1. hcp Ru (20-21)[1-210] symmetrical tilt grain boundary containing Ti, segregant areal density 1.39 nm^-2: r2SCAN (remark: this method missed its lab check) impurity segregation energy at its preferred segregation site, relative to its preferred site in bulk ruthenium (negative if bound) -0.49 eV